BaV₂O₂F₈ (P-1), temperature: 300 K / r²SCAN+rVV10 / median free path (heat carriers) 8.9 nm / median speed (heat carriers) 2.3 km/s / median lifetime (heat carriers) 3.7 ps
YPSe₂S₂ (P-1), temperature: 300 K / r²SCAN+rVV10 / median free path (heat carriers) 33 nm / median speed (heat carriers) 1.8 km/s / median lifetime (heat carriers) 16 ps
RhAsTe (P2₁3), temperature: 300 K / r²SCAN / median free path (heat carriers) 87 nm / median speed (heat carriers) 2.7 km/s / median lifetime (heat carriers) 30 ps
SrCaY4S8 (R3m), at 600 K / r²SCAN+rVV10 / median free path (heat carriers) 28 nm / median speed (heat carriers) 2.4 km/s / median lifetime (heat carriers) 9.9 ps
FePS (P21/c), at 300 K / r²SCAN / median free path (heat carriers) 77 nm / median speed (heat carriers) 4.4 km/s / median lifetime (heat carriers) 20 ps
InS (Pnnm), temperature: 600 K / r²SCAN / median free path (heat carriers) 43 nm / median speed (heat carriers) 1.9 km/s / median lifetime (heat carriers) 20 ps
orthorhombic-I HfO2 (Pbca), at 300 K / r²SCAN / median free path (heat carriers) 69 nm / median speed (heat carriers) 3.0 km/s / median lifetime (heat carriers) 20 ps
Ba₃Er₂Cu₂PtO₁₀ (C2/m), temperature: 600 K / r²SCAN / median free path (heat carriers) 17 nm / median speed (heat carriers) 2.4 km/s / median lifetime (heat carriers) 5.5 ps
CaMnSnO₄ (Imma), temperature: 600 K / r²SCAN+U / median free path (heat carriers) 18 nm / median speed (heat carriers) 3.2 km/s / median lifetime (heat carriers) 4.7 ps
monoclinic LuNiO₃, temperature: 600 K / r²SCAN+U / median free path (heat carriers) 17 nm / median speed (heat carriers) 2.7 km/s / median lifetime (heat carriers) 5.9 ps
Ba₄CaF₁₀ (I4/m), temperature: 300 K / r²SCAN / median free path (heat carriers) 25 nm / median speed (heat carriers) 2.3 km/s / median lifetime (heat carriers) 9.5 ps
Ca₂PdF₆ (Cmce), temperature: 600 K / r²SCAN / median free path (heat carriers) 9.2 nm / median speed (heat carriers) 2.7 km/s / median lifetime (heat carriers) 3.1 ps
Y₂Ag₂Te₃Se (Cm), temperature: 300 K / r²SCAN+rVV10 / median free path (heat carriers) 20 nm / median speed (heat carriers) 1.6 km/s / median lifetime (heat carriers) 11 ps
Ta₃Al₂C (P4₁32), temperature: 600 K / r²SCAN / median free path (heat carriers) 47 nm / median speed (heat carriers) 3.1 km/s / median lifetime (heat carriers) 15 ps
Ca₂NiMnO₆ (P312), temperature: 600 K / r²SCAN+U / median free path (heat carriers) 20 nm / median speed (heat carriers) 4.6 km/s / median lifetime (heat carriers) 3.3 ps
CrB-type ZrSi, temperature: 600 K / r²SCAN / median free path (heat carriers) 53 nm / median speed (heat carriers) 3.9 km/s / median lifetime (heat carriers) 11 ps
beta-OsP4 (P-1), at 300 K / r²SCAN / median free path (heat carriers) 210 nm / median speed (heat carriers) 4.0 km/s / median lifetime (heat carriers) 47 ps
NiCrO4 (Cmcm), at 300 K / r²SCAN+U / median free path (heat carriers) 40 nm / median speed (heat carriers) 3.3 km/s / median lifetime (heat carriers) 12 ps
KScTeSe (R3m), temperature: 300 K / r²SCAN+rVV10 / median free path (heat carriers) 13 nm / median speed (heat carriers) 1.9 km/s / median lifetime (heat carriers) 7.2 ps
AgGeO(AsO4) (C2/c), at 300 K / r²SCAN / median free path (heat carriers) 9.2 nm / median speed (heat carriers) 2.4 km/s / median lifetime (heat carriers) 4.7 ps
Mg₆ZnVO₈ (P4/mmm), temperature: 600 K / r²SCAN+U / median free path (heat carriers) 52 nm / median speed (heat carriers) 5.1 km/s / median lifetime (heat carriers) 12 ps
MgZnO₂ (Pmc2₁), temperature: 300 K / r²SCAN / median free path (heat carriers) 110 nm / median speed (heat carriers) 3.2 km/s / median lifetime (heat carriers) 32 ps
Ca2MnAs2 (Ibam), at 600 K / r²SCAN / median free path (heat carriers) 15 nm / median speed (heat carriers) 2.6 km/s / median lifetime (heat carriers) 5.0 ps
Mg3P2 (P42/nmc), at 600 K / r²SCAN / median free path (heat carriers) 27 nm / median speed (heat carriers) 3.4 km/s / median lifetime (heat carriers) 6.2 ps